First-principles data

| Compound | Symmetry | Theory | Result |
|---|---|---|---|
| Si2BiO3 | #63 | TPSS | N(E) within ~0.4 eV of EF 0.250 states/eV per atom |
| NbMoRu2Co2 | #8 | OFR2 | N(E) within ~0.4 eV of EF 1.075 states/eV per atom |
| Fe5Ni4Si3 | #44 | HISS | N(E) within ~0.4 eV of EF 0.203 states/eV per atom; spin polarisation near the Fermi level 6.43 %; largest atomic spin magnetic moment 3.329 μB |
| MnAg2Ga | P4/mmm | DFT-r2SCAN | N(E) within ~0.4 eV of EF 0.325 states/eV per atom; largest atomic spin magnetic moment 3.864 μB |
| TiW3S4Se4 | #156 | optB88-vdW+SOC | N(E) within ~0.4 eV of EF 0.155 states/eV per atom |
| Co5NiSn6 | #65 | DFT-r2SCAN | N(E) within ~0.4 eV of EF 0.496 states/eV per atom; spin polarisation near the Fermi level -25.77 %; largest atomic spin magnetic moment 1.171 μB |
| Y6O3N2 | #12 | DFT-PBEsol | N(E) within ~0.4 eV of EF 0.330 states/eV per atom; polycrystalline shear modulus in the Voigt-Reuss-Hill approximation 86.94 GPa; E_VRH 215.4 GPa; ν_VRH 0.239; longitudinal wave velocity of the polycrystalline aggregate 6.497 km s⁻¹; polycrystalline transverse sound velocity 3.806 km s⁻¹ |
| Ba7Bi3O2 | #139 | rMS-RPBEl | N(E) within ~0.4 eV of EF 0.458 states/eV per atom |